Calculated properties

gas-phase dissociation In(MeCp)Me2 → In(MeCp)Me + CH3 by PBE0-D3(BJ)//ωB97X-D3(BJ) (remark: not checked against measurements) => bond dissociation energy at 0 K 2.43 eV
gas-phase dissociation InH3(OMe2) → InH3 + Me2O by r2SCAN-D4//ωB97X-D3(BJ) (remark: not checked against measurements) => bond dissociation energy at 0 K 0.59 eV